Calculated properties

low-cristobalite SiO2(101) carrying 4.9 single (Q³) SiOH groups per 100 Å², reaction O-Y(MeCp)2* + H2O → O-Y(MeCp)(OH)* + MeCpH (co-reactant's ligand exchange; following O-H* + Y(MeCp)3 → O-Y(MeCp)2* + MeCpH; the grafted Y is bonded to one O and one OH of the surface), 1.63 nm² cell | HSE06-D3(BJ)//r2SCAN+rVV10 with a ωB97M-V cluster correction (remark: not checked against measurements; includes a rearrangement of the surface) | reactant adsorption energy (negative if bound) -0.99 eV